Simulation summary

| Formula | Space group | System | Functional | Remark | Result |
|---|---|---|---|---|---|
| ZnO (zinc oxide) | - | point defect Pd_Zn, charge 0, spin 1, about Cs symmetry, nucleus: Zn with 4 O at 1.96 to 1.99 Å, 3.12 Å from the atom with the most spin, mean of 2 alike | r²SCAN on HSE06 geometries | - | eQV_zz/h (⁶⁷Zn) -4.24 MHz; Voronoi spin population of the atom 0.004 electrons |
| wurtzite GaN | P63mc | B on Ga's site next to Zn on Ga's site, charge 0, spin 1/2, about C1 symmetry, nucleus: Zn with 4 N at 2.01 to 2.14 Å, part of the defect, 3.83 Å from the atom with the most spin | DD-PBE0 on HSE06 geometries | - | eQV_zz/h (⁶⁷Zn) 12.3 MHz; Voronoi spin population of the atom 0.000 electrons |
| AlN (aluminum nitride) | - | Zn_Al-H_i, charge -1, spin 1/2, about Cs symmetry, nucleus: Zn with 4 N at 2.01 to 2.04 Å, part of the defect, 2.37 Å from the atom with the most spin | DD-PBE0 on HSE06 geometries | this charge is never the stable one | eQV_zz/h (⁶⁷Zn) -3.34 MHz; Voronoi spin population of the atom 0.000 electrons |
| InGaZnO4 | P2/m | Sn on Ga's site next to Zn on Ga's site, Ga and Zn ordered in rows, charge +1, spin 1/2, about C1 symmetry, nucleus: Zn with 4 O at 1.93 to 1.97 Å, 2.54 Å from the atom with the most spin | DD-PBE0 on HSE06 geometries | - | eQV_zz/h (⁶⁷Zn) -5.46 MHz; Voronoi spin population of the atom 0.010 electrons |
| corundum (alumina) | - | Y_Al-Zn_Al, charge +2, spin 3/2, about C1 symmetry, nucleus: Zn with 4 O at 1.88 to 2.05 Å, part of the defect, 2.49 Å from the atom with the most spin | DD-PBE0 on HSE06 geometries | the ground state is unsure | eQV_zz/h (⁶⁷Zn) 35.0 MHz; Voronoi spin population of the atom 0.014 electrons |
| rutile SnO2 | P42/mnm | Ta on Sn's site next to Zn on Sn's site, charge +1, spin 1, about C1 symmetry, nucleus: Zn with 4 O at 1.94 to 2.22 Å, part of the defect, 2.31 Å from the atom with the most spin | PBEsol on HSE06 geometries | not a gapped ground state in this method | eQV_zz/h (⁶⁷Zn) 17.2 MHz; Voronoi spin population of the atom 0.016 electrons |
| zinc-blende GaP | F-43m | O on P's site next to Zn on Ga's site, charge -1, spin 1/2, about Cs symmetry, nucleus: Zn with 1 O at 2.12 Å and 3 P at 2.38 to 2.40 Å, part of the defect, 3.61 Å from the atom with the most spin | DD-PBE0 on HSE06 geometries | this charge is never the stable one | eQV_zz/h (⁶⁷Zn) 9.84 MHz; Voronoi spin population of the atom 0.022 electrons |
| rutile TiO2 | P42/mnm | Zn on Ti's site, charge -1, spin 1/2, about Cs symmetry, nucleus: Zn with 6 O at 2.05 to 2.11 Å, part of the defect, 2.11 Å from the atom with the most spin | PBEsol on HSE06 geometries | this charge is never the stable one | eQV_zz/h (⁶⁷Zn) 4.77 MHz; Voronoi spin population of the atom 0.001 electrons |
| ordered Hf0.5Zr0.5O2 | No. 7 | point defect Zn_Hf, polar orthorhombic phase, Hf and Zr in alternate (001) planes, charge -1, spin 1/2, about C1 symmetry, nucleus: Zn with 6 O at 2.09 to 2.26 Å, part of the defect, 2.09 Å from the atom with the most spin | PBEsol on HSE06 geometries | this charge is never the stable one; the sign means little, as η is near 1 | eQV_zz/h (⁶⁷Zn) -9.17 MHz |
| MgO (magnesium oxide) | - | point defect Zn_Mg, charge +1, spin 1/2, about D2h symmetry, nucleus: Zn with 6 O at 2.02 to 2.13 Å, part of the defect, 2.02 Å from the atom with the most spin | PBEsol on HSE06 geometries | not a gapped ground state in this method; the sign means little, as η is near 1 | eQV_zz/h (⁶⁷Zn) -13.7 MHz |